Calculated properties

decomposition of adsorbed Mo(NH)(PF3) to adsorbed Mo(NH) and PF3 over the Mo/N-terminated (001) surface of β-Mo2N by harmonic transition-state theory on RPBE//rev-vdW-DF2 (remark: the program warned about an electronic state; an earlier saddle may be higher; no saddle was found on the path; further bonds break past the saddle) => log₁₀(k_−1/s⁻¹), reverse step, per site with θ = 1 for each reacting adsorbate, T = 300 °C 9.4
reaction TaH(Cp)* → TaH* + (Cp)* on Si-terminated TaSi2(10-12) by harmonic transition-state theory on rev-vdW-DF2 (remark: this method missed its lab check on barriers; the surface itself rearranges) => log₁₀(k_−1/s⁻¹), reverse step, per site with θ = 1 for each reacting adsorbate, T = 300 °C 8.3
CH3C(C)C(CH)CH2* → CH3C(C)C(C)CH2* + H* on Ru(10-15) by harmonic transition-state theory on rev-vdW-DF2 (remark: this method missed its lab check on barriers) => log₁₀(k_−1/s⁻¹), reverse step, per site with θ = 1 for each reacting adsorbate, T = 300 °C 5.6
SiClI* dissociation to SiI* + Cl* on Ni-terminated δ-Ni2Si(100) (cell axes ordered b < a < c) by harmonic transition-state theory on r²SCAN+rVV10//rev-vdW-DF2 (remark: the same calculation in rev-vdW-DF2 missed its lab check on barriers; a bond is so stretched that an adsorbate may be little more than its pieces) => log₁₀(k_−1/s⁻¹), reverse step, per site with θ = 1 for each reacting adsorbate, T = 300 °C 6.6
conversion of the ring species cyclo[CH(CH3)CH2CH2CH2CH2]* to cyclo[C(CH3)CH2CH2CH2CH2]* with release of H* onto Rh(111) by harmonic transition-state theory on RPBE//rev-vdW-DF2 => log₁₀(k_−1/s⁻¹), reverse step, per site with θ = 1 for each reacting adsorbate, T = 300 °C 8.3, log10 of the reactive sticking coefficient at 300 °C -16.9
CCN* → CN* + C* step on the Al-terminated (001) facet of θ-CuAl2 by harmonic transition-state theory on optB88-vdW//rev-vdW-DF2 (remark: the same calculation in rev-vdW-DF2 missed its lab check on barriers; the surface itself rearranges; a lower minimum than the products' lies just after the saddle) => log₁₀(k_−1/s⁻¹), reverse step, per site with θ = 1 for each reacting adsorbate, T = 300 °C 3.0
the reaction CH3CH(CH3)NCHCHNC(CH3)CH3* → CH3CH(CH3)NCHCHNC(CH2)CH3* + H* on Ni/Si-terminated NiSi(111) by harmonic transition-state theory on RPBE//rev-vdW-DF2 => log₁₀(k_−1/s⁻¹), reverse step, per site with θ = 1 for each reacting adsorbate, T = 300 °C -0.3
surface reaction Al(C2H5)2* + TiBr4* → Al(C2H5)2Br* + TiBr3* on the Al-terminated γ-TiAl(110) surface by harmonic transition-state theory on r²SCAN+rVV10//rev-vdW-DF2 (remark: the same calculation in rev-vdW-DF2 missed its lab check on barriers; the energy of spin polarization is rev-vdW-DF2's; the program warned about an electronic state; the slab's lower magnetic state isn't used; a reactant or product has no intact minimum) => log₁₀(k_−1/s⁻¹), reverse step, per site with θ = 1 for each reacting adsorbate, T = 300 °C 11.9
I atom transfer from adsorbed AlClI3 to the Al-terminated Al3Ti(110) surface, leaving AlClI2* by harmonic transition-state theory on r²SCAN+rVV10//rev-vdW-DF2 (remark: the same calculation in rev-vdW-DF2 missed its lab check on barriers; further bonds break past the saddle) => log₁₀(k_−1/s⁻¹), reverse step, per site with θ = 1 for each reacting adsorbate, T = 300 °C 4.4
the reaction SiH2Cl2* → SiH2Cl* + Cl* on Si-terminated C54-TiSi2(111) precovered with 8.8 Br per nm², 1.36 nm² cell by harmonic transition-state theory on optB88-vdW//rev-vdW-DF2 (remark: the same calculation in rev-vdW-DF2 missed its lab check on clean surfaces' barriers; the surface itself rearranges; an adsorbed state may be short-lived; the layer has a lower arrangement that the search missed; counts from the reactant's rearranged layer; the top may be too high, as its layer is in a higher form than the reactant's; the search may have missed a lower arrangement of the layer; may include a further rebuilding of the surface; the layer is metastable; only an estimate, as no saddle converged) => log₁₀(k_−1/s⁻¹), reverse step, per site with θ = 1 for each reacting adsorbate, T = 300 °C -8.9
reaction NH2* + O* → NH* + OH* on the Al/Ni-terminated NiAl(110) surface by harmonic transition-state theory on RPBE//rev-vdW-DF2 => log₁₀(k_−1/s⁻¹), reverse step, per site with θ = 1 for each reacting adsorbate, T = 300 °C 5.4
reaction Mo((CH3)3CN)Cl* → Mo((CH3)3CN)* + Cl* on Mo(110) by harmonic transition-state theory on r²SCAN+rVV10//rev-vdW-DF2 (remark: the same calculation in rev-vdW-DF2 missed its lab check on barriers; a bond is so stretched that an adsorbate may be little more than its pieces; a ligand is bound by another atom than usual) => log₁₀(k_−1/s⁻¹), reverse step, per site with θ = 1 for each reacting adsorbate, T = 300 °C 7.7
reaction Al(CH3CH(CH2)CH3)2(CH2CHCH2)* → Al(CH3CH(CH2)CH3)2* + CH2CHCH2* on Al/Co-terminated CoAl(110) by harmonic transition-state theory on r²SCAN+rVV10//rev-vdW-DF2 (remark: the same calculation in rev-vdW-DF2 missed its lab check on barriers; no saddle, as the path falls straight to the products; the slab's lower magnetic state isn't used) => log₁₀(k_−1/s⁻¹), reverse step, per site with θ = 1 for each reacting adsorbate, T = 300 °C 10.0, log10 of the reactive sticking coefficient at 300 °C 0.0
reaction Rh(Me-amd)(CO)2* → Rh(CO)2* + Me-amd* on Si-terminated MnP-type RhSi(011) (axes b < a < c), Me-amd: N,N'-dimethylacetamidinate by harmonic transition-state theory on optB88-vdW//rev-vdW-DF2 (remark: the same calculation in rev-vdW-DF2 missed its lab check on barriers; a lower minimum than the products' lies just after the saddle; no saddle, as the path falls straight to the products) => log₁₀(k_−1/s⁻¹), reverse step, per site with θ = 1 for each reacting adsorbate, T = 300 °C 5.7
SiCl3OH* dissociation to SiCl2OH* + Cl* over the hexagonal MoSi2(10-11) surface with Si termination by harmonic transition-state theory on RPBE//rev-vdW-DF2 => log₁₀(k_−1/s⁻¹), reverse step, per site with θ = 1 for each reacting adsorbate, T = 300 °C -0.3, log10 of the reactive sticking coefficient at 300 °C -16.1
surface reaction SiF3I* → SiF2I* + F* on the Si-terminated IrSi(011) surface (axes b < a < c) by harmonic transition-state theory on RPBE//rev-vdW-DF2 (remark: the path may rise further; only an estimate, as no saddle converged; further bonds break past the saddle) => log₁₀(k_−1/s⁻¹), reverse step, per site with θ = 1 for each reacting adsorbate, T = 300 °C -5.2, log10 of the reactive sticking coefficient at 300 °C -12.3
dissociation of adsorbed RuH2(PF3)2 into adsorbed RuH2(PF3) and PF3 on the Al-terminated RuAl(100) surface by harmonic transition-state theory on rev-vdW-DF2 (remark: this method missed its lab check on barriers; an adsorbate has partly split) => log₁₀(k_−1/s⁻¹), reverse step, per site with θ = 1 for each reacting adsorbate, T = 300 °C -0.3
W(C2H5)F5* → W(C2H4)F5* + H* on W(110) by harmonic transition-state theory on optB88-vdW//rev-vdW-DF2 (remark: the same calculation in rev-vdW-DF2 missed its lab check on barriers; a bond is so stretched that an adsorbate may be little more than its pieces; only an estimate, as no saddle converged; a reactant or product has no intact minimum) => log₁₀(k_−1/s⁻¹), reverse step, per site with θ = 1 for each reacting adsorbate, T = 300 °C 3.0
the reaction CNH2* → NH2* + C* on Al/Sc-terminated Al3Sc(111) by harmonic transition-state theory on rev-vdW-DF2 (remark: this method missed its lab check on barriers; an adsorbed atom has sunk below the surface) => log₁₀(k_−1/s⁻¹), reverse step, per site with θ = 1 for each reacting adsorbate, T = 300 °C -8.3
reaction TiNI2* + H* → TiNI* + HI* on the N/Ti-terminated TiN(100) surface by harmonic transition-state theory on r²SCAN+rVV10//rev-vdW-DF2 (remark: the same calculation in rev-vdW-DF2 missed its lab check on barriers; a lower minimum than the products' lies just after the saddle; only an estimate, as no saddle converged) => log₁₀(k_−1/s⁻¹), reverse step, per site with θ = 1 for each reacting adsorbate, T = 300 °C 13.1
Nb(CH3O)(ads) + H(ads) → Nb(ads) + CH3OH(ads) on Si-terminated NbSi2(10-12) by harmonic transition-state theory on rev-vdW-DF2 (remark: this method missed its lab check on barriers; the surface itself rearranges; a much lower path may exist) => log₁₀(k_−1/s⁻¹), reverse step, per site with θ = 1 for each reacting adsorbate, T = 300 °C 9.1
AlFI(ads) → AlI(ads) + F(ads) on RhAl(110) with mixed Al/Rh termination by harmonic transition-state theory on optB88-vdW//rev-vdW-DF2 (remark: the same calculation in rev-vdW-DF2 missed its lab check on barriers) => log₁₀(k_−1/s⁻¹), reverse step, per site with θ = 1 for each reacting adsorbate, T = 300 °C 10.9
transfer of one I atom from SiI3N(C(CH3)(NCH(CH3)2))(CH(CH3)2)* to the Si-terminated NiSi2(111) surface, leaving SiI2N(C(CH3)(NCH(CH3)2))(CH(CH3)2)* by harmonic transition-state theory on rev-vdW-DF2 (remark: this method missed its lab check on barriers; the barrier may be too low, as DFT didn't follow the whole path) => log₁₀(k_−1/s⁻¹), reverse step, per site with θ = 1 for each reacting adsorbate, T = 300 °C -2.0, log10 of the reactive sticking coefficient at 300 °C -5.3
surface decomposition of CH3NCH2* to CH2NCH2* + H* on the Si termination of tetragonal-phase WSi2(112) by harmonic transition-state theory on RPBE//rev-vdW-DF2 => log₁₀(k_−1/s⁻¹), reverse step, per site with θ = 1 for each reacting adsorbate, T = 300 °C 3.3, log10 of the reactive sticking coefficient at 300 °C -2.5
reaction Si3H8* → SiH3SiHSiH3* + H* on Si-terminated CoSi2(111) precovered with 6.3 CH2CHCH2 per nm², simulation cell of 1.12 nm² in the surface plane by harmonic transition-state theory on RPBE//rev-vdW-DF2 (remark: the surface itself rearranges; an adsorbed state may be short-lived; the search may have missed a lower arrangement of the layer; the barrier may be too low, as DFT didn't follow the whole path) => log₁₀(k_−1/s⁻¹), reverse step, per site with θ = 1 for each reacting adsorbate, T = 300 °C -1.3
reaction Al(CH3CH(CH2)CH3)2(CH3O)* → Al(CH3CH(CH2)CH3)2* + CH3O* on Al-terminated Al3Ta(110) by harmonic transition-state theory on rev-vdW-DF2 (remark: this method missed its lab check on barriers) => log₁₀(k_−1/s⁻¹), reverse step, per site with θ = 1 for each reacting adsorbate, T = 300 °C 9.8, log10 of the reactive sticking coefficient at 300 °C 0.0